Calculated properties

With DFT (r2SCAN), we obtain for Ru substituting for Zn in ZnWO4 (space group P2/c) (1 in 4) a lattice constant a of 4.654 Å, a lattice constant b of 5.719 Å, a lattice constant c of 4.939 Å, a mean distance from the doped site to its 6 nearest neighbours of 2.064 Å and a change in volume per atom of -0.008 %.
Calculations on a (010)-oriented surface of Be₂ZnTe₃ (space group Cc) (18.3 Å film) with DFT (r2SCAN) yield an ionization potential of 5.42 eV.
Calculations on the (11-20) surface of BaCaZn2Sn2 (space group P-3m1) (7.0 Å film) with hybrid DFT (HSE06) yield an ionization potential of 3.85 eV.
Calculations on HgSb₂Se₂Cl₂ (space group C2/m) with DFT (r2SCAN) yield an electron effective mass of 0.21 m_e.